Computed values

crystal; symmetry; theory; result
tetragonal cobaltous sulfide (CoS); P4/nmm; r²SCAN+rVV10; closest Co–S contact distance 2.16 Å
Mn2NiCuN; P4/mmm; DFT (r2SCAN); "closest Ni–N contact distance 1.86 Å; closest Mn–N contact distance 1.96 Å; closest Mn–Cu contact distance 2.70 Å"
monoclinic MnPdRh2S8; P2/m; DFT (r2SCAN); "dNN(S–S) 2.09 Å; closest Rh–S contact distance 2.39 Å; closest Pd–S contact distance 2.49 Å; closest Mn–S contact distance 2.52 Å"
rhombohedral Li4CuAl3O8; R-3m; DFT (r2SCAN); "closest Al–O contact distance 1.91 Å; closest Cu–O contact distance 1.97 Å; closest Li–O contact distance 2.06 Å"
hexagonal TiCoGe; P-62m; DFT (r2SCAN); "closest Co–Ge contact distance 2.42 Å; closest Ti–Co contact distance 2.56 Å"
orthorhombic Bi2GaTaO7; Imma; DFT (r2SCAN); "closest Ta–O contact distance 1.98 Å; closest Ga–O contact distance 2.01 Å; closest Bi–O contact distance 2.23 Å"
rhombohedral Y6Se3S2; R-3m; r²SCAN+rVV10; "closest Y–S contact distance 2.72 Å; closest Y–Se contact distance 2.82 Å"
orthorhombic La6Ni2Ga; Immm; DFT (r2SCAN); "closest La–Ni contact distance 2.60 Å; closest Ni–Ga contact distance 2.99 Å; closest La–Ga contact distance 3.13 Å"
orthorhombic Sc8Ru2Ga; Imm2; DFT (r2SCAN); "closest Sc–Ru contact distance 2.58 Å; closest Sc–Ga contact distance 2.72 Å"
Yb2Co3Ga9; Cmcm; DFT (r2SCAN); "closest Co–Ga contact distance 2.46 Å; closest Yb–Ga contact distance 2.93 Å"
Zintl phase sodium thallide; -; DFT (r2SCAN); "dNN(Na–Na) 3.24 Å; dNN(Tl–Tl) 3.24 Å"
KNaSeO3; P-3m1; DFT (r2SCAN); "closest Se–O contact distance 1.70 Å; closest Na–O contact distance 2.38 Å; closest K–O contact distance 2.93 Å"
Sc3NiRh2; P4/mmm; DFT (r2SCAN); "closest Sc–Ni contact distance 2.74 Å; closest Sc–Rh contact distance 2.77 Å"
monoclinic Y2MnScS6; P2_1/c; DFT (r2SCAN); "closest Mn–S contact distance 2.37 Å; closest Sc–S contact distance 2.49 Å; closest Y–S contact distance 2.73 Å"
tetragonal ordered BaCu2Sn0.5Ge1.5; P-4m2; DFT (r2SCAN); "closest Cu–Ge contact distance 2.53 Å; closest Cu–Sn contact distance 2.65 Å; closest Ba–Cu contact distance 3.36 Å"
monoclinic La4Pt5Au2; P2/m; DFT (r2SCAN); "closest Pt–Au contact distance 2.73 Å; dNN(Pt–Pt) 2.74 Å; closest La–Pt contact distance 2.93 Å"
rhombohedral La8P3Se5; R-3m; r²SCAN+rVV10; "closest La–P contact distance 2.95 Å; closest La–Se contact distance 3.03 Å"
orthorhombic Eu3FeO6; Cmc2_1; r²SCAN+U; "closest Fe–O contact distance 1.88 Å; closest Eu–O contact distance 2.24 Å"
tetragonal LaPdGe2Si; I4mm; DFT (r2SCAN); "closest Pd–Si contact distance 2.38 Å; closest Pd–Ge contact distance 2.52 Å; closest La–Ge contact distance 3.25 Å"
tetragonal SrRhAl3; P4/nmm; DFT (r2SCAN); "closest Rh–Al contact distance 2.58 Å; dNN(Al–Al) 2.71 Å; closest Sr–Al contact distance 3.25 Å"
rhombohedral K3Np3SnS8; R-3m; r²SCAN+rVV10; "closest Sn–S contact distance 2.68 Å; closest Np–S contact distance 2.79 Å; closest K–S contact distance 3.18 Å"
monoclinic tellurium disulfide (TeS2); C2; r²SCAN+rVV10; "dNN(S–S) 2.08 Å; closest Te–S contact distance 2.47 Å"
monoclinic C7H7AgO3S; P2_1/c; r²SCAN+rVV10; "closest H–C contact distance 1.08 Å; dNN(C–C) 1.39 Å; closest O–S contact distance 1.46 Å; closest Ag–O contact distance 2.35 Å"
Cu2MgMn3O8; P4332; r²SCAN+U; "closest Mn–O contact distance 1.90 Å; closest Cu–O contact distance 2.00 Å; closest Mg–O contact distance 2.08 Å"